{"compound": "ordered MoTe0.5Se1.5", "space_group": "Pbcm", "system": "temperature: 300, bands: hse06, carriers: electrons, doping: 19", "method": "phonons at Γ and the response to a field (r²SCAN+rVV10)", "static relative permittivity supplied to AMSET": 14.1, "effective PO phonon energy ħω_PO [meV]": 31}
{"compound": "Zr2Ge", "space_group": "I4/mcm", "system": "(211)-oriented surface", "method": "PBEsol", "specific surface energy [J/m2]": 2.03}